Compound & Symmetry & Theory & Permittivity at 633 nm (ε1) & Permittivity at 633 nm (ε2) \\
\hline
tetragonal Al11La & #141 & DFT (r2SCAN) & -41 & 26 \\
orthorhombic AuLaPd & #63 & DFT (r2SCAN) & 1.1 & 15 \\
tetragonal AgAu4Ba2Ge3 & #115 & DFT (r2SCAN) & 0.58 & 21 \\
MgNi6Zn6 & Immm & DFT (r2SCAN) & -11 & 14 \\